rubidium lead zinc fluoride (Rb2PbZnF6) in No. 225, at p = 2.5 GPa by HSE06+BSE -> E_b (lowest direct exciton) 1.153 eV, optical gap (lowest bright exciton) 5.219 eV, 589 nm refractive index with excitonic contributions included 1.713
CsCaBrCl2 in No. 127 by G0W0+BSE -> E_b (lowest direct exciton) 0.935 eV, optical gap (lowest bright exciton) 7.132 eV, 589 nm refractive index with excitonic contributions included 1.732
CaB2SiO6 in No. 148 by HSE06+BSE -> E_b (lowest direct exciton) 1.434 eV, optical gap (lowest bright exciton) 7.026 eV, 589 nm refractive index with excitonic contributions included 1.783
scandium calcium bismuth oxide (ScCa2BiO6) in No. 146, shear strain of +2.25% between the [0001] and [11-20] directions by G0W0+BSE -> E_b (lowest direct exciton) 0.913 eV, optical gap (lowest bright exciton) 3.876 eV, 589 nm refractive index with excitonic contributions included 2.089